Task: estimate the GGA-PBEsol result for an isolated sheet of stannic oxide (bilayer, 180° twist, O on top of O).
Answer: electron affinity (EA) 5.99 eV

Task: estimate the optB86b-vdW result for an isolated sheet of BiSbSeTe2 (two monolayers in the same orientation, tellurium above selenium) (remark: doubtful).
Answer: electron affinity (EA) 4.59 eV